## 1T-niobium disulfide, germanium on the sulfur site (GeS), on 1 of 18 sublattice sites
DFT-LDA results
D(E) averaged from about 0.4 eV below to about 0.4 eV above E_F: 0.527 states/eV per atom

## orthorhombic BiRh6Mg5 (space group Cmmm)
HISS results
calculated band gap: 0.00 eV

## MgRhZn (space group I4mm), Al substituting for Zn, 1 in 9
HSE06 hybrid DFT results
D(E) averaged from about 0.4 eV below to about 0.4 eV above E_F: 0.221 states/eV per atom

## monoclinic IrCuS2 (space group C2/m), (100) surface, 5.8 Å thick
HSE06 hybrid DFT results
remark: doubtful: the cells may differ in a second way, such as a distortion that only some of them made, so their differences needn't come from the stated change
surface energy γ: 0.76 J m-2

## rhombohedral NdCsS2 (space group R-3m)
r²SCAN+SOC results
calculated band gap: 1.15 eV

## trigonal ordered InTe0.375Se0.5S0.125 (space group P3m1), bismuth on the selenium site (BiSe) (site 3 of 4), on 1 of 12 sublattice sites
SevenNet-l3i5+D3(BJ) (machine-learned potential) results
ΔE_sub: 1.41 eV

## cubic IrRuMgGe (space group F-43m), (110) surface, 4.3 Å thick
DFT-LDA results
work function φ: 4.19 eV

## TaSi2 (space group P3112), Sn substituting for Ta, 1 in 9
HSE06 hybrid DFT results
D(E) averaged from about 0.4 eV below to about 0.4 eV above E_F: 0.251 states/eV per atom

## tetragonal AgPd2Ca3 (space group P4/mmm)
r²SCAN+SOC results
D(E) averaged from about 0.4 eV below to about 0.4 eV above E_F: 0.380 states/eV per atom

## tetragonal Al4Co3Mn (space group P4/mmm), neutral cobalt monovacancy (VCo) (site 2 of 2), 32-atom simulation cell, with respect to the elemental phases
MACE-MPA-0 (machine-learned potential) results
energy of formation: 1.23 eV

## tetragonal HfYSb (space group P4/nmm)
DFT-LDA results
mean atomic volume: 23.6 A^3/atom

## InPt5, (010)-cut slab, thickness: approx. 12 Å
BLYP results
work function φ: 4.98 eV

## orthorhombic Pd4PtMg (space group Cmmm)
r2SCAN meta-GGA results
D(E) averaged from about 0.4 eV below to about 0.4 eV above E_F: 0.858 states/eV per atom

## monoclinic AlLa2Si (space group P21/m), (100) surface, 17.5 Å thick
r2SCAN meta-GGA results
work function φ: 3.54 eV

## PtPd6Cu (space group P4/mmm), Zn substituting for Cu, 1 in 4
DFT (PBEsol) results
ΔE_sub: -1.18 eV

## trigonal Al2YbGe2 (space group P-3m1), (0001) surface, 13.5 Å thick
HSE06 hybrid DFT results
work function φ: 4.33 eV